HfRb$_{2}$Br$_{4}$Cl$_{2}$ (C2/m, no. 12) by r²SCAN+rVV10 -> splitting of the top two valence bands 0.16 eV